We ran DFT-PBEsol on a silver-on-cadmium substitution (Ag_Cd) (site 1 of 4) in Cd₄Te₇Zn₃ (space group R3m) (1 in 12) and found that its substitution energy is 1.1 eV.

When an iodine-on-chlorine substitution (I_Cl) (site 2 of 3) in beta-Cl₃NY₂ (space group C2/m) (1 in 18) is calculated with SCAN+rVV10 (remark: doubtful: it includes the strain energy of another functional's geometry), the substitution energy is 1.8 eV.

When Bi substituting for Sn in MgAg2SnSe4 (space group I-4) (1 in 4) is calculated with MACE-MPA-0 (machine-learned potential), the substitution energy is 0.8 eV.

When a sulfur-on-nitrogen substitution (S_N) in CMoNTi (space group P6₃mc) (1 in 8) is calculated with MACE-MPA-0 (machine-learned potential), the substitution energy is 1.2 eV.

We ran r2SCAN+D3(BJ) on neutral antisite zirconium on the titanium sublattice (Zr_Ti) in ordered Zr₀.₅Ti₀.₅Te₂ (space group P2/m) (24-atom cell) and found that its density of states within about 0.4 eV of the Fermi level is 0.361 states/eV per atom.

We ran DFT (r2SCAN) on a lanthanum-on-calcium substitution (La_Ca) in ordered Sr₀.₇₅Ca₀.₂₅Zn (space group P4/mmm) (1 in 4) and found that its density of states within about 0.4 eV of the Fermi level is 0.675 states/eV per atom.

When an indium-on-zinc substitution (In_Zn) in Pt₇Sr₃Zn₂ (space group C2/m) (1 in 6) is calculated with BEEF-vdW (remark: doubtful: it includes the strain energy of another functional's geometry), the substitution energy is 0.4 eV.

We ran hybrid DFT (HSE06) on a hafnium-on-scandium substitution (Hf_Sc) (10-fold site) in Pd₂Sc₃ (space group R3̄) (1 in 18) and found that its substitution energy is 0.6 eV.

When the (101) facet of ordered Mg₀.₂Zn₀.₈Sc (space group P4/mmm) (9.7 Å film) is calculated with hybrid DFT (HSE06), the calculated band gap is 0.0 eV.

When the (100) facet of AsCdK (space group P4/nmm) (4.5 Å film) is calculated with DFT-PBEsol, the calculated band gap is 0.5 eV.

When La₂Pd₂RhSn₃Y (space group Amm2) is calculated with DFT (r2SCAN), the volume is 23 Å³/atom.

When Sc4Rh2NiGa (space group R-3m) is calculated with DFT-PBEsol, the lowest optical phonon at the zone centre (negative if imaginary) is 87.70 cm⁻¹.

When In₂SnSrZn (space group I4mm) is calculated with DFT-PBEsol (remark: without LO-TO splitting), the highest zone-center phonon is 198 cm-1.

When the (110) facet of AsCdNa (space group F4̄3m) (18.4 Å film) is calculated with PET-OMAD-S (machine-learned potential), the surface energy is 0.4 J/m2.

When the (001) facet of Ir₂Pt (space group Cmcm) (9.6 Å film) is calculated with vdW-DF, the density of states within about 0.2 eV of the Fermi level is 1.409 states/eV per atom.

We ran r2SCAN+SOC on Pb substituting for Al in CoGa4Al (space group I4/mcm) (1 in 4) and found that its density of states within about 0.4 eV of the Fermi level is 0.329 states/eV per atom.

We ran DFT-PBEsol on neutral antisite yttrium on the cobalt sublattice (Y_Co) (site 5 of 5) in Co₉YZr₂ (space group R3m) (36-atom cell) and found that its density of states within about 0.4 eV of the Fermi level is 1.393 states/eV per atom, its spin polarisation near the Fermi level is -18.85 %, its net spin moment of the cell is 9.982 μB and its largest spin moment on one atom is 0.861 μB.

When HfPt₂S₆ (space group R3̄) is calculated with DFT (LDA) (remark: doubtful: it includes the strain energy of another functional's geometry), the formation energy is -0.8 eV/atom.

We ran DFT (r2SCAN) on the (100) facet of AsAuTe (space group C2/m) (11.8 Å film) and found that its work function is 4.8 eV.

When Hf₂PtS₄Se₂ (space group P3m1) is calculated with PET-OMat-S+D3(BJ) (machine-learned potential), the formation energy is -1.2 eV/atom.

We ran DFT (r2SCAN) on L12 Fe3Ni (space group Pm-3m) and found that its density of states within about 0.2 eV of the Fermi level is 0.959 states/eV per atom, its mean Fermi velocity is 3.054 10⁵ m/s, its spin polarisation near the Fermi level is -74.20 % and its largest spin moment on one atom is 2.719 μB.

When CoIrRu₂ (space group P6̄m2) is calculated with PBEsol+DMFT, the largest lasting moment of a d shell in the paramagnet is 0.492 μB and the largest instantaneous moment of a d shell is 1.584 μB.

When the (100) facet of AsBe₂PSr (space group I4mm) (7.4 Å film) is calculated with TASK (remark: doubtful: the cells may differ in a second way, such as a distortion that only some of them made, so their differences needn't come from the stated change), the ionization potential is 4.4 eV.

We ran SevenNet-0 (machine-learned potential) on Cr₇MoTa₄ (space group C222₁) (middle pair) and found that its interaction energy of the pair (negative for attraction) is -0.095 eV.

When a neutral B interstitial in PtNi5GeSi5 (space group Pm) (24-atom cell) is calculated with DFT (r2SCAN), the density of states within about 0.4 eV of the Fermi level is 0.315 states/eV per atom.

When a vanadium-on-aluminum substitution in AlN (1 in 36) is calculated with DFT (r2SCAN), the substitution energy is 2.1 eV.

When Ag₂CdGeSeTe₃ (space group Ama2) is calculated with DFT-PBEsol, the volume is 30 Å³/atom.

We ran DFT (LDA) on the (100) facet of ClLaSe (space group Pnma) (15.0 Å film) and found that its electron affinity is 4.9 eV.

We ran optB86b-vdW on the (101) facet of Cu₂GaLa₂ (space group P4/mbm) (5.2 Å film) (remark: doubtful) and found that its density of states within about 0.2 eV of the Fermi level is 0.883 states/eV per atom.

We ran r2SCAN+D3(BJ) on a sheet of AgBSe2 (space group P-1) (1 layer) and found that its electron affinity is 4.0 eV.

When the (010) facet of monoclinic wolframite-type CuO₄W (11.0 Å film) is calculated with hybrid DFT (HSE06) (remark: not the ground state; doubtful: two programs disagree under PBEsol), the magnetic moment is 0.2 μB/atom.

We ran DFT (r2SCAN) on the (100) facet of AgO₂Pd (space group C2/m) (5.7 Å film) and found that its electron affinity is 3.9 eV.